Calculated properties

Mo2AuC (R3m) by r²SCAN => ρ(300 K) 55 uOhm cm
Lu₂Ir₃Ga (R3̄m) by LDA (remark: doubtful: it includes the strain energy of another functional's geometry) => formation energy per atom -0.9 eV atom⁻¹